Computed values

crystal & space group & case & theory & summed spin population Σρ(Si) [electrons] & summed spin population Σρ(V) [electrons] \\
\hline
diamond cubic Si & Fd-3m & interstitial vanadium (V, which isn't a vacancy), charge +2, spin 3/2, about Td symmetry & r2SCAN on HSE06 geometries & 0.79 & 2.21 \\